| formula | space group | case | method | result |
|---|---|---|---|---|
| RhMnCl6 | C2 | free-standing 2D crystal, 1 layer | r²SCAN | ionization potential 6.86 eV |
| germanium carbide (GeC) | P2/m | free-standing 2D crystal, 1 layer | HISS | calculated band gap 0.81 eV |
| cubic niobium-tin | - | Pd_Nb center, 1 in 24 | HSE | substitution energy -1.00 eV |
| Pd8Rh | I4/mmm | - | PET-OMat-S (machine-learned potential) | energy of formation 0.02 eV per atom |